Computed values

- manganese iron selenide (MnFeSe2) (I-42d): DFT-HSE06 volume 24.8 A^3/atom
- CrRuAl3 intermetallic (Cmcm): DFT-r2SCAN volume 13.9 A^3/atom
- Y2GeO (I-42d): DFT-r2SCAN volume 21.1 A^3/atom
- scandium carbide (Sc5C2) (C2/m): DFT-r2SCAN volume 18.7 A^3/atom
- NiSn2O5 (Cc): r2SCAN+U+rVV10 volume 11.7 A^3/atom
- ZrSnGe2 (Pmm2): DFT-r2SCAN volume 20.5 A^3/atom
- CrAgIn8 (Cmcm): DFT-r2SCAN volume 24.1 A^3/atom
- nickel palladium telluride (Ni4Pd6Te) (P4/mmm): DFT-r2SCAN volume 14.7 A^3/atom